Simulation summary

[r2SCAN+rVV10] RbK2AuSi4 (Pmmn, #59): min. optical phonon freq. (Γ point) = 30 1/cm, highest phonon frequency at Γ with the non-analytical term correction = 470 1/cm
[r²SCAN] AgF3 (P6_322, #182): volume per atom = 14 Å3/atom
[r2SCAN+rVV10] cubic TlI: static k value = 41; vs experiment: static permittivity = 29.6 (cubic, 293 K, at 10 kHz)
[r2SCAN+rVV10] TlCrS2 (R3m, #160): calculated minimum direct energy gap = 1.24 eV
[r²SCAN] ScAgSn (P-62m, #189): theoretical density = 7.05 g/cc, energy above the convex hull of competing phases = 8 meV atom⁻¹, cohesive energy (E_coh) = 3.88 eV per atom, electronic DOS g(EF) = 0.18 per eV per atom
[rev-vdW-DF2] NiAs-type CuSn (P63/mmc): formation energy = 0.0 eV per atom
[r2SCAN+U+rVV10] MnMoO4 (I-4, #82): formation energy = -1.9 eV per atom; vs experiment: MnMoO4 (C2/m): formation enthalpy = -284.8 kcal/mol, or -2.058 eV/atom (298 K, solution calorimetry)
[HSE] RbAuBi (Imma, #74): calculated energy gap = 0.0 eV
[HSE] AgBeAlTe3 (P21): calculated energy gap = 2.5 eV
[HSE06+D3] Ni2SeBr2 (P-3m1, #164): maximum magnetic moment on an individual atom = 1.51 μ_B, μ_0M_s = 0.00 T, energy change from FM to the most stable non-FM ordering = -159 meV per magnetic atom
[r2SCAN, harmonic] Y2ScB4N (P63/mmc): min ω_opt(Γ) (r2SCAN, < 0 if imaginary) = 80 1/cm, highest optical phonon frequency at the Gamma point calculated with r2SCAN without LO/TO splitting = 675 1/cm, min. cell-doubling phonon freq. (r2SCAN, imaginary as negative) = 45 1/cm, softest unstable phonon frequency calculated with the r2SCAN functional (negative, or 0 if there is none) = 0 1/cm, maximum phonon frequency (r2SCAN) = 694 1/cm, average phonon frequency ⟨ω⟩ calculated with r2SCAN = 404 1/cm
[GGA-PBEsol] Na5Mg12Al12 (I-43m): volume per atom = 21 Å3/atom